{"compound": "Ba2PbHfO6", "space_group": "Fm-3m", "method": "r²SCAN", "ΔH_f [eV per atom]": -2.79}
{"compound": "TiAuGa", "space_group": "F-43m, #216", "method": "r²SCAN", "ΔH_f [eV per atom]": -0.47}